Simulation summary

DFT (LDA) run on HfO2:(Sc,H) in the polar Pca2₁ phase, 6.25% cation-site Sc and 3.12% anion-site H, stress-free, one quasi-random Hf30Sc2O62H2 cell (remark: not checked against measurements) finished: mean high-frequency relative permittivity = 5.18
DFT (PBEsol) run on tetragonal (P42/nmc) ZrO2 with Se on 3.12% of the anion sites, stress-free, Zr32O62Se2 cell (remark: not checked against measurements; the tetragonal cell is distorted, and is tetragonal only on average; the cell is held, and may deform if free) finished: mean high-frequency relative permittivity = 5.79
DFT (PBEsol) run on monoclinic (P21/c) Hf0.5Zr0.5O2 with C on 1.56% of the anion sites and compensating vacancies on 1.56% of the O sites, stress-free, one quasi-random Hf16Zr16CO62 cell (remark: not checked against measurements) finished: mean high-frequency relative permittivity = 5.26
DFT (PBEsol) run on monoclinic (P21/c) HfO2 with La on 3.12% of the cation sites and P on 3.12% of the cation sites, stress-free, one quasi-random Hf30LaPO64 cell (remark: not checked against measurements) finished: mean high-frequency relative permittivity = 4.83
DFT (r2SCAN) run on polar Pca2₁ HfO2 containing Pr on 18.8% of cation sites together with compensating O-site vacancies on 4.69% of O sites, stress-free, one quasi-random Hf26Pr6O61 cell (remark: not checked against measurements; the polar phase is strongly distorted) finished: mean high-frequency relative permittivity = 4.58
DFT (r2SCAN) run on tetragonal P42/nmc Hf0.5Zr0.5O2 with Ta substituting 12.5% of the cation sites and N substituting 6.25% of the anion sites, stress-free, one quasi-random Hf14Zr14Ta4O60N4 cell (remark: not checked against measurements; the tetragonal cell is distorted, and is tetragonal only on average) finished: mean high-frequency relative permittivity = 5.16